Simulation summary

PBE+D3(BJ) run on ZrAsBr (space group P3m1), sheet, 1 layer (remark: doubtful) finished: ionization potential = 5.23 eV
DFT-PBEsol run on LiCuS2 (space group Pnnm, no. 58), (100) surface plane, thickness t = 5.8 Å finished: surface energy σ = 0.30 J/m²
DFT-PBE run on NiCu5 (space group C2/m, no. 12), (010) surface plane, thickness t = 7.5 Å finished: D(E) averaged from about 0.2 eV below to about 0.2 eV above EF = 0.463 states/eV per atom
SCAN run on In3Ga2As3Sb2 (space group R3m, no. 160), (11-20) surface plane, thickness t = 6.6 Å finished: calculated bandgap = 0.54 eV